Computed values

We ran r²SCAN+rVV10 on 1L-GeSe in the SnS-type phase (at -2% strain along the armchair axis with the other axis held, relaxed from a polar start) (remark: not checked against measurements) and found that its armchair 2D stress σ_ac (positive = tensile) is -0.35 N/m and its 2D stress in the zigzag direction (tensile positive) is -0.47 N/m.